DFT results

AgCo7 [P4/mmm] was studied in r2SCAN (remark: doubtful: two programs disagree under PBEsol), where its energy of formation equals 0.11 eV/atom.

Hf6CNO [P312] (uniaxial strain ∥ [1-100]: -4.5%, transverse dimensions constant) was studied in PET-OMAD-S (machine-learned potential), where its energy relative to the unstrained cell equals 31.35 meV/atom and its uniaxial stress, positive in tension equals -15.46 GPa.

Ta2NbWRu2 [Cmmm] (-1.5% [001] uniaxial strain) was studied in PBEsol, where its volume equals 15.7 Å³/atom.

Within r2SCAN, Ti7MnGe4 [C2/m] ((001) plane strained biaxially by +1.6%, remaining dimensions unchanged) is found to have a density of states within about 0.4 eV of the Fermi level of 0.719 states/eV per atom, an energy relative to the unstrained cell of 9.168 meV/atom and a mean in-plane stress, positive in tension of 5.632 GPa.